Within r2SCAN, Ba5V3O12F in P63/m is found to have an average self-force constant of Ba of 99 N/m, an average self-force constant of V of 825 N/m, an average self-force constant of O of 219 N/m and an average self-force constant of F of 51 N/m.

MgMnTeO6 in P312 was studied in r2SCAN+U, where its average self-force constant of Mg equals 102 N/m, its average self-force constant of Mn equals 513 N/m, its average self-force constant of Te equals 751 N/m and its average self-force constant of O equals 257 N/m.

Within r2SCAN+U, MnIn(BO3)2 in P-1, #2 is found to have an average self-force constant of Mn of 311 N/m, an average self-force constant of In of 251 N/m, an average self-force constant of B of 609 N/m and an average self-force constant of O of 337 N/m.

BeGeP2 in I-42d was studied in r2SCAN, where its average self-force constant of Be equals 148 N/m, its average self-force constant of Ge equals 233 N/m and its average self-force constant of P equals 212 N/m.

Within r2SCAN, HfCoP in Pnma, #62 is found to have an average self-force constant of Hf of 241 N/m, an average self-force constant of Co of 163 N/m and an average self-force constant of P of 234 N/m.

Within r2SCAN, BiO2 in C2/c, #15 is found to have an average self-force constant of Bi of 301 N/m and an average self-force constant of O of 167 N/m.

Within r2SCAN, Y4N2S3 in C2/m, #12 is found to have an average self-force constant of Y of 188 N/m, an average self-force constant of N of 199 N/m and an average self-force constant of S of 107 N/m.

cubic CoSe2 was studied in r2SCAN, where its average self-force constant of Co equals 139 N/m and its average self-force constant of Se equals 143 N/m.